MnFeIr6Al4 (space group C2/m)
functional: r2SCAN+rVV10
electronic DOS in a window of about ±0.4 eV centered on the Fermi energy: 0.188 states/eV per atom
spin polarization near the Fermi level: 44.56 %
largest atomic spin magnetic moment: 3.891 Bohr magnetons

Rh3AsP (space group I212121)
functional: SCAN
electronic DOS in a window of about ±0.4 eV centered on the Fermi energy: 0.503 states/eV per atom

LuTi2Al2Ga2 (space group Imm2)
functional: OFR2
electronic DOS in a window of about ±0.4 eV centered on the Fermi energy: 0.804 states/eV per atom
E_mix (ref. LuTi2Ga4 and LuTi2Al4, both I4/mmm): -0.304 meV per atom

SrMgCdInSn (space group C2, #5)
functional: vdW-DF-cx
electronic DOS in a window of about ±0.4 eV centered on the Fermi energy: 0.261 states/eV per atom